{"formula": "As1 Hg1 Sb1 Sn1", "sg": "I2_12_12_1", "xc": "AM05", "N(E) within ~0.2 eV of E_F [states/eV per atom]": 0.086}
{"formula": "C3 Nb1 Ta2 W1", "sg": "R3m", "xc": "r²SCAN", "N(E) within ~0.2 eV of E_F [states/eV per atom]": 0.340}